## F-terminated bixbyite In2O3(111) (3.4 F nm⁻²), reaction In* + F* + Hdmae(g) → In(dmae)* + HF(g) (dmae = 2-dimethylaminoethoxide) at a top In atom (originally bonded to 3 O and 3 F), lateral cell area of 1.78 nm²
HSE06-D3(BJ)//r2SCAN+rVV10 results
remark: not checked against measurements
reaction energy for uptake of the ligand: -0.74 eV

## 4H-SiC (space group No. 186), C-site N paired with Si-site P (N(C)–P(Si)), 4H polytype, charge 0, Cs symmetry, local vibrational mode: the 3rd highest of 3, mostly of atoms other than the defect's P and N, in a phonon gap
PBEsol at r2SCAN's lattice results
remark: its lab check passed, but had no case like this
harm. freq.: 671 1/cm

## amorphous InGaZnO_x (In/Ga/Zn molar ratio 1/4/1), O atom (bonded to 3 Ga; 2.81 Å from the defect) at an O vacancy (charge +2; the missing O was bonded to 2 Ga and 1 Zn; nearest metals Ga at 2.3 Å, Zn at 2.4 Å, Ga at 2.6 Å, Ga at 3.5 Å and Ga at 3.6 Å)
LAK on r2SCAN geometries results
remark: such values missed their lab check; a learned potential made the glass
¹⁷O quadrupole coupling C_Q (eQV_zz/h): 4.55 MHz

## InP (indium phosphide) (space group No. 216), ordered alloy with As substituting for 1 of 8 P atoms, charge-neutral In8P7As cell with F-43m symmetry
r2SCAN results
remark: good to about 1 Å³
ΔV per As atom vs. the undoped host: 5.1 Å3

## Sn replacing Cu at the coincidence-site interface joining the Al-terminated (001) face of θ-CuAl2 to the (001) face of TiN, Γ = 1/0.72 atoms/nm², 1:4 interface supercell, twisted by 0°, TiN lattice strained 0.3% and 0.3%
RPBE results
remark: not checked against measurements; an idealized interface, with no sites tried inside the TiN; the solute relaxes over 1 Å off that site
solute binding energy at the most stable site relative to a substitutional site in bulk CuAl2, negative if bound: -0.09 eV

## ZrBr* → Zr* + Br* on D0₂₃-ZrAl3(110), Al termination
rev-vdW-DF2 results
remark: this method puts whole depositions too far uphill
Δ_rE for separately adsorbed species: 0.72 eV

## monoclinic ZrO2, Zr-site Al paired with Zr-site Si (Al(Zr)–Si(Zr)), charge 0, spin 1/2, about C1 symmetry, nucleus: Zr with 7 O at 2.04 to 2.36 Å, 2.16 Å from the atom with the most spin
HSE06 results
remark: a lower, rearranged state exists; the isotropic part lacks core polarization
b(⁹¹Zr) (axial hf coupling, A∥ = a + 2b): -0.45 MHz

## HfO2 on the In-terminated InAs(001) surface, O atom (bonded to 1 Si at 1.68 Å and 2 Hf at 2.15 to 2.40 Å; bonded to the added Si; 1.3 Å into the amorphous HfO2 from the interface) at an In dangling bond (backed by two As and one O) with Si in place of the In (charge +1; spin moment 1 μB; 0.1 Å into the InAs from the interface) in a stack
PBEsol ΔSCF on HSE06 geometries results
remark: atoms' shifts narrowly missed their lab check; one small model of the interface
initial-state component of the O 1s CLS vs. the same atom in the defect-free cell: 1.18 eV
core-hole screening contribution to the O 1s shift with respect to the same atom in the absence of the defect: 0.10 eV

## the reaction SiClF3* → SiF3* + Cl* on Si-terminated tetragonal WSi2(112) precovered with 9.6 F per nm², 1.24 nm² cell
harmonic transition-state theory on r2SCAN+rVV10//rev-vdW-DF2 results
remark: the same calculation in rev-vdW-DF2 missed its lab check on clean surfaces' barriers; the barrier may be too high, as the path starts above the reactants' lowest state; the surface itself rearranges; the layer rearranges into a higher form than its reference, and a lower one may exist; may include a further rebuilding of the surface
log10 of the reactive sticking coefficient at 300 °C, neglecting site blocking by the layer: -20.5

## amorphous ternary oxide containing indium and gallium in a mole ratio of 1 to 2, Ga atom (neighbours O at 1.79, 1.89 and 1.90 Å; H at 1.53 Å; nearest metal Ga at 3.06 Å; 1.53 Å from the defect) at interstitial H (charge -1; as H on metal; nearest metals Ga at 1.5 Å, Ga at 1.9 Å, Ga at 2.8 Å, In at 3.0 Å and Ga at 3.1 Å)
r2SCAN ΔSCF results
remark: not checked against measurements; a learned potential made the glass; usually not the lowest form at this charge; without the cell's charged background, about 0.2 eV higher per unit of positive charge
Ga 2p BE shift vs. mean Ga BE of the defect-free film: 0.05 eV

## β-Si3N4(0001) terminated with 6.0 NH2 and 6.0 NH groups per nm², reaction Ni(CO)4 → Ni(CO)3* + CO (neutral ligand's displacement), 1.50 nm² slab cell
transition-state theory on r2SCAN+rVV10 results
remark: not checked against measurements
log k (base 10, s⁻¹) referenced to the adsorbed state, T = 300 °C: 4.0
log k (base 10, s⁻¹) referenced to the adsorbed state, T = 400 °C: 5.5

## fcc Cu Σ5(210)[001] symmetric tilt grain boundary with substitutional Ti, 0.14 nm² of GB area per Ti atom, stretched perpendicular to the GB plane at 0 K, in-plane lattice parameters fixed, bicrystal of 30 sites, 3.6 Å minimum width, GBs 12 Å apart, strain measured from the undoped bicrystal length, tension taken as positive
RPBE results
normal stress under 0% tensile strain: 0.7 GPa
normal stress under 3% tensile strain: 4.5 GPa
normal stress under 6% tensile strain: 7.6 GPa
normal stress under 9% tensile strain: 10.0 GPa
normal stress under 12% tensile strain: 11.8 GPa
normal stress under 15% tensile strain: 12.9 GPa

## substrate-free HfO2 film with a thickness of 8 cation layers, cut parallel to the (011) plane of the polar Pca21 crystal, polar axis [001], H2O-covered surfaces (1 H2O/37 Å² each)
PBEsol on r2SCAN+rVV10 geometries results
remark: the same calculation in r2SCAN+rVV10 missed its lab check; includes the effect of the field from its faces' net charge; the bare film is only metastable; it may have no barrier to the lower form; only metastable
average adsorption energy E_ads per H2O molecule, referenced to the clean slab (negative if favourable): -1.878 eV

## Mo5Si3 (space group I4/mcm), W5Si3-type structure, in tension along [110], other stresses relaxed
r2SCAN results
remark: past the first instability in r2SCAN
volumetric strain at a tensile strain of 12.5%: 5.6 %
volumetric strain at a tensile strain of 15%: 6.7 %
volumetric strain at a tensile strain of 17.5%: 7.8 %
volumetric strain at a tensile strain of 20%: 9.0 %
volumetric strain at a tensile strain of 22.5%: 10.3 %

## NiSi (space group Pnma), Pt on Ni's site, MnP type structure, 96-site supercell
r2SCAN results
remark: not checked against measurements
stabilization energy relative to Pt occupying Si's site, at the Si-rich limit: 2.30 eV
energy by which this site is favored over interstitial Pt, Si-rich conditions: 1.84 eV

## amorphous InGaZnO_x (In/Ga/Zn molar ratio 1/3/2), O atom (neighbours Ga at 1.83 Å (which has 4 O), Ga at 1.85 Å (4 O), Zn at 1.96 Å (4 O)), pristine, quenched model 7, 1 eV broadening, energies calibrated against the measured ZnO peak
r2SCAN with a full core hole results
remark: such values missed their lab check; a learned potential made the glass
E_onset (O K-edge, σ = 0.25 Mb): 532.89 eV
normalized first moment of the O K-edge XAS spectrum over 528–548 eV: 538.72 eV
position of the 1st of 2 absorption peaks at the O K edge: 535.3 eV
absorption peak position E_peak at the O K edge (peak 2 of 2): 537.9 eV

## a-Al3O3N, reaction Al-N + H2 → Al-H + H-N of one molecule with one Al-N bond, single site chosen for low TS energy, bond length: 2.04 Å, attacked Al coordination: 1 O + 3 N, leaving N coordination: 4 Al, angles to the bond at that N: 107°, 110°, 112°
PBE0-D3(BJ) on r2SCAN+rVV10 geometries results
remark: the same calculation in r2SCAN+rVV10 missed its lab check on reaction energies; a learned potential made the glass; the search is unsure in glasses with a metal
reaction energy relative to the gas-phase molecule and the pristine glass (negative = exothermic): 0.09 eV

## amorphous HfO2 on amorphous SiO2, interstitial H (charge +1; 4.0 Å into the amorphous HfO2 from the interface; nearest its centre are H at 0.0 Å, O at 1.0 Å and O at 2.0 Å) in a stack
PBEsol on HSE06 geometries results
remark: atoms' shifts narrowly missed their lab check; one small model of the interface; includes a wider rearrangement of the stack
initial-state contribution to the defect-induced Hf 4f binding-energy shift ΔE_B of an individual atom 2.8 Å from the defect center (algebraically lower of 2 distinct shifts at that distance): 0.29 eV
initial-state Hf 4f BE shift due to the defect for the atom with the higher of 2 distinct values 2.8 Å from its center: 0.49 eV
initial-state O 1s binding energy shift due to the defect, for a single atom 2.8 Å from the defect centre: 0.16 eV
initial-state O 1s binding energy shift due to the defect, for a single atom 3.2 Å from the defect centre: 0.33 eV
mean initial-state Hf 4f core-electron binding energy shift (ΔCEBE) induced by the defect on 2 atoms lying 3.3 Å from its centre: 0.15 eV
initial-state contribution to the defect-induced O 1s binding-energy shift ΔE_B of an individual atom 3.4 Å from the defect center (algebraically lower of 2 distinct shifts at that distance): 0.11 eV

## amorphous ternary oxide containing gallium and zinc in a mole ratio of 5 to 1, O atom (bonded to 3 Ga and 1 Zn; 3.95 Å from the defect) at an O vacancy with one H 2.9 Å away (charge -1; as H on metal; the missing O was bonded to 3 Ga; the metals nearest to the vacant site are Ga at 1.6 Å, Ga at 1.6 Å, Ga at 2.1 Å, Ga at 3.4 Å and Ga at 3.4 Å)
HSE06 on r2SCAN geometries results
remark: such values missed their lab check; a learned potential made the glass; metals trap two of the electrons
¹⁷O quadrupole coupling C_Q (eQV_zz/h): 3.73 MHz

## HfO2 in the monoclinic P21/c structure, Mg content 3.12% of cation sites, oxygen-vacancy content 1.56% compensating and 1.56% uncompensated, per oxygen site, relaxed lattice parameters and positions (zero stress), one Hf31MgO62 SQS, no configurational averaging
r2SCAN+rVV10 results
remark: not checked against measurements
energy relative to the polar orthorhombic Pca2_1 phase: -37.7 meV per formula unit

## Sn in place of one Si atom in the top plane of the Si-terminated hexagonal MoSi2(10-11) surface
rev-vdW-DF2 results
Sn z-coordinate relative to the top atoms of the clean slab (positive towards vacuum): 0.48 Å
off-center displacement of Sn: 0.49 Å
d_min(Sn–Si): 2.70 Å
d_min(Sn–Mo): 2.95 Å
Bader charge on Sn: 0.23 e
greatest distance moved by a host atom: 0.16 Å

## gas-phase dissociative ionization e⁻ + VCp(OH) → V(OH)⁺ + Cp + 2 e⁻
r2SCAN-D4//ωB97X-D3(BJ) results
remark: not checked against measurements
minimum energy thermochemically required for the reaction at 0 K: 11.40 eV

## tetragonal Pb0.667Ca0.333TiO3 with a 180° domain wall parallel to (100), single random configuration of 180 sites
r2SCAN+rVV10 results
a (single domain): 3.845 Å
single-domain lattice parameter c: 4.159 Å

## cubic MgAl2O4 (magnesium aluminum oxide) (space group No. 227), decohesion between adjacent (311) planes, spinel structure, a cut that shares one atomic plane's atoms between the two sides, O outermost on both sides
r2SCAN results
remark: this cut was chosen for its relaxed work, and a flat one may break fewer bonds; on a k-mesh that may miss the band edges
theoretical energy gap E_g with the separation across the cleavage plane rigidly increased by 0.15 Å: 5.98 eV
theoretical energy gap E_g with the separation across the cleavage plane rigidly increased by 0.3 Å: 5.54 eV
theoretical energy gap E_g with the separation across the cleavage plane rigidly increased by 0.45 Å: 5.05 eV
theoretical energy gap E_g with the separation across the cleavage plane rigidly increased by 0.51 Å: 4.85 eV
theoretical energy gap E_g with the separation across the cleavage plane rigidly increased by 0.6 Å: 4.55 eV
theoretical energy gap E_g with the separation across the cleavage plane rigidly increased by 0.8 Å: 3.92 eV